Calculated properties

Mg15ZnO16 (P4/mmm), neutral Zn vacancy, Zn-rich by DFT-r2SCAN → defect formation energy 5.97 eV
YTiGe (#139), (101) face, terminated by Ge over Ti by DFT-r2SCAN → work function 4.58 eV
BaTi₄O₉ (#59), V(Ti) defect, reduced coordinates (0.25, 0.54, 0.69), position 4e by r2SCAN with HSE06 band edges → unpaired electrons (charge +2) 0.00, unpaired electrons (charge +1) 1, unpaired electrons (charge 0) 2, unpaired electrons (charge -1) 1, unpaired electrons (charge -2) 0.00, unpaired electrons (charge -4) 0.00
MgCdTe₂ (#31), (110) face, terminated by MgCdTe₂ over MgCdTe₂, from the bulk band edges by DFT-HSE06 → electron affinity 3.70 eV
W, isolated Al impurity by DFT-r2SCAN (remark: it replaces W) → heat of solution from its element 0.01 eV, heat of solution at saturation 0.33 eV, change of volume -1.5 Å³ per solute atom, strongest binding with a neighbouring vacancy 0.21 eV
Pd2Be (I4/mmm), (001) surface, ending in Pd over Be by DFT-r2SCAN → surface energy 1.63 J/m2
TlPbPO4 (P21/m) by r2SCAN+rVV10 → energy above hull 53 meV/atom, cohesive energy 4.81 eV/atom, density 6.75 g/cm³, formation energy with spin-orbit coupling -1.827 eV/atom
Y4MgAg2Zn (R-3m), (0001) surface, ending in half a plane of Mg over Y by DFT-r2SCAN → work function 3.14 eV
RuSi0.109Ge0.891 (P213), random alloy by DFT-HSE06 → gaps to the conduction edge at other points (near k = (0.33, 0.1, 0)) 0.63 eV, gaps to the conduction edge at other points (near k = (0.3, 0.22, 0)) 0.63 eV
Cu₂CdSiTe₂Se₂ (#42), Mg(Cu) defect by r2SCAN+rVV10 with HSE06 band edges → transition level below conduction band (+1/0) 0.01 eV
SrCu₂GeSe₄ (#40), Cu(Sr) defect, defect formation energy minimized over growth conditions by r2SCAN with HSE06 band edges → formation energy with Fermi level at valence band top (charge 0) 1.76 eV, formation energy with Fermi level at valence band top (charge -1) 1.85 eV, formation energy with Fermi level at valence band top (charge -3) 5.55 eV
DyBi2O4I (P4/mmm), Dy vacancy, in the growth that favours it most by r2SCAN with HSE06 band edges → formation energy with Fermi level in mid gap 4.12 eV
InSiSe3 (C2/m) by r2SCAN+rVV10 with HSE06 band edges → n type limit below conduction band 0.87 eV
YScO3 (Ibca), (111) surface, ending in O over 2 O, from the bulk band edges by DFT-HSE06 → electron affinity 1.34 eV
MnCrO₄ (#63), (112) face, terminated by O over O by r2SCAN+U → tensile surface stress averaged over directions 0.4 N/m
InGaZnO₄ (#10), Sn(In) defect, ordered alloy structure by DFT-HSE06 → net spin moment (charge +1) 0 μB
Cs₂Ni₃S₄ (#194), V(Cs) defect, defect formation energy minimized over growth conditions by r2SCAN+rVV10 with HSE06 band edges → formation energy with Fermi level at valence band top (charge +1) 0.11 eV, formation energy with Fermi level at valence band top (charge 0) 0.75 eV, formation energy with Fermi level at valence band top (charge -1) 1.64 eV
AgZnAsO₄ (#82), V(O) defect, μi fixed by the host's decomposition phases by r2SCAN with HSE06 band edges (remark: further charges may be stable) → formation energy with Fermi level in mid gap 1.50 eV
Nb4CuSi (P4/mcc), dilute B solute on Si's site by DFT-r2SCAN (remark: with a chemical potential of -1.97 eV for the replaced atom) → heat of solution from its element -1.25 eV
HfS₂ (#227), (111) face, terminated by half a layer of Hf over 4 S by DFT-r2SCAN → filled surface states above valence top 0.17 eV, tensile surface stress averaged over directions -0.4 N/m
BaC2O4·2H2O (P21/c), neutral O vacancy, site 4e at 0.35 0.25 0.85, O-rich by r2SCAN+rVV10 → unrelaxed formation energy 6.55 eV, change of net moment 0.0 μB
La₃ZnAlS₇ (#173), (0001) face, terminated by Al over 3 S (out of 4 S) and Zn and, on the other side, terminated by S (out of 4 S) over 3 La by DFT-r2SCAN → mean surface energy 0.64 J/m², mean tensile surface stress averaged over directions 0.5 N/m
double perovskite Sr₂CrTaO₆, (100) face, terminated by Sr₂O₂ over CrTaO₄, from the bulk band edges by r2SCAN+U → ionization energy 3.37 eV
YAuIn (P-62m), (0001) surface, ending in Au2In3 over Y3Au by DFT-r2SCAN → work function 4.38 eV